Calculated properties

ScGaAlN3 (P63mc) | PET-MAD-S 1.6 (machine-learned potential) | elastic constant C44: 60.74 GPa | Poisson's ratio (Hill average): 0.306 | longitudinal speed of sound in a polycrystal: 8.096 km/s | transverse speed of sound in a polycrystal: 4.282 km/s | elastic Debye temperature: 621.8 K
Sr2OTe (P4/nmm) | PET-OMAD-S (machine-learned potential) | elastic constant C44: 16.58 GPa | Poisson's ratio (Hill average): 0.329
In2 Ni3 Pd1 Zr2 (P4̄m2) | MACE-MPA-0 (machine-learned potential) | elastic constant C44: 44.15 GPa | Poisson's ratio (Hill average): 0.371 | longitudinal speed of sound in a polycrystal: 4.442 km/s | transverse speed of sound in a polycrystal: 2.014 km/s | elastic Debye temperature: 265.1 K
Sc1 Si1 Ti1 (P4/nmm) | PET-OMat-S (machine-learned potential) | elastic constant C44: 51.74 GPa | Poisson's ratio (Hill average): 0.280
Co2 Ge2 In1 (P3̄m1) | PET-OMat-S (machine-learned potential) | elastic constant C44: 33.03 GPa | Poisson's ratio (Hill average): 0.366 | longitudinal speed of sound in a polycrystal: 4.456 km/s | transverse speed of sound in a polycrystal: 2.047 km/s | elastic Debye temperature: 274.8 K
LiAgAl2Se4 (I-4) | PET-MAD-S 1.6 (machine-learned potential) | elastic constant C44: 27.60 GPa | Poisson's ratio (Hill average): 0.312 | longitudinal speed of sound in a polycrystal: 4.131 km/s | transverse speed of sound in a polycrystal: 2.158 km/s | elastic Debye temperature: 249.4 K
In1 Lu1 O2 Y1 (I4mm) | MACE-MPA-0 (machine-learned potential) | elastic constant C44: 6.01 GPa | Poisson's ratio (Hill average): 0.331 | longitudinal speed of sound in a polycrystal: 3.461 km/s | transverse speed of sound in a polycrystal: 1.740 km/s | elastic Debye temperature: 212.6 K
Cd1 Cs1 Li1 Te2 (I4̄m2) | PET-OMat-S (machine-learned potential) | elastic constant C44: 7.73 GPa | Poisson's ratio (Hill average): 0.265 | longitudinal speed of sound in a polycrystal: 2.458 km/s | transverse speed of sound in a polycrystal: 1.391 km/s | elastic Debye temperature: 140.3 K
Mn3 Ni2 (P4/mmm) | DFT-r2SCAN (remark: doubtful) | elastic constant C44: 120.2 GPa | Poisson's ratio (Hill average): 0.242 | longitudinal speed of sound in a polycrystal: 5.558 km/s | transverse speed of sound in a polycrystal: 3.243 km/s | elastic Debye temperature: 456.3 K
Cs1 Mg2 Na1 P2 (P4mm) | PET-MAD-S 1.6+D3(BJ) (machine-learned potential) | elastic constant C44: 8.88 GPa | Poisson's ratio (Hill average): 0.242 | longitudinal speed of sound in a polycrystal: 4.146 km/s | transverse speed of sound in a polycrystal: 2.420 km/s | elastic Debye temperature: 269.0 K
C2 Nb1 Ta1 (P4mm) | PET-OMAD-S (machine-learned potential) | elastic constant C44: 109.7 GPa | Poisson's ratio (Hill average): 0.283 | longitudinal speed of sound in a polycrystal: 6.598 km/s | transverse speed of sound in a polycrystal: 3.631 km/s | elastic Debye temperature: 542.0 K
Al2 Pt1 Ru1 (Fm3̄m) | DFT-PBEsol | elastic constant C44: 123.1 GPa | Poisson's ratio (Hill average): 0.311 | longitudinal speed of sound in a polycrystal: 5.670 km/s | transverse speed of sound in a polycrystal: 2.971 km/s | elastic Debye temperature: 415.7 K